Calculated properties

According to GGA-PBE, trigonal Al2GaNSb2 (P3m1, #156) (remark: doubtful: the cell isn't fully relaxed) has a mean density of states in a window of roughly ±0.2 eV centred on EF of 0.243 states/eV per atom.

At the GGA-PBE level, TaWRh3Cu (R3m) (on the lattice of TaWCo3Cu) shows a mean density of states in a window of roughly ±0.2 eV centred on EF of 0.869 states/eV per atom.

At the GGA-PBE level, RuNiIrAl2 (I4mm) shows a mean density of states in a window of roughly ±0.2 eV centred on EF of 0.981 states/eV per atom.

At the r2SCAN+rVV10 level, monoclinic HfSnP2I2 (Pm, #6) (-3% equibiaxial strain in (100)) shows a mean density of states in a window of roughly ±0.2 eV centred on EF of 0.268 states/eV per atom.

At the DFT-LDA level, cubic IrNiSi (F-43m, #216) shows a mean density of states in a window of roughly ±0.2 eV centred on EF of 0.772 states/eV per atom and an average vF of 3.774 10⁵ m/s.

According to GGA-PBE, NbZrO4 (P-4m2) has a mean density of states in a window of roughly ±0.2 eV centred on EF of 0.651 states/eV per atom.

At the PW91 level, cubic Rb2MoHgF6 (Fm-3m, #225) shows a mean density of states in a window of roughly ±0.2 eV centred on EF of 0.764 states/eV per atom, a degree of spin polarisation around EF of 100 % and a largest local magnetic moment (spin contribution) of 1.653 μB.

According to r²SCAN, hcp Nb (P63/mmc, #194) has a mean density of states in a window of roughly ±0.2 eV centred on EF of 1.267 states/eV per atom and an average vF of 5.145 10⁵ m/s.

According to r²SCAN, V (Im-3m) has a mean density of states in a window of roughly ±0.2 eV centred on EF of 1.645 states/eV per atom and an average vF of 4.097 10⁵ m/s.

At the AM05 level, orthorhombic Ta4Si3Ge (Pmmm, #47) shows a mean density of states in a window of roughly ±0.2 eV centred on EF of 0.415 states/eV per atom.

At the GGA-PBE level, rhombohedral CdAuAlSe4 (R3m, #160) shows a mean density of states in a window of roughly ±0.2 eV centred on EF of 0.391 states/eV per atom.

According to GGA-PBE, SnReS3Se (P3m1) has a mean density of states in a window of roughly ±0.2 eV centred on EF of 0.500 states/eV per atom.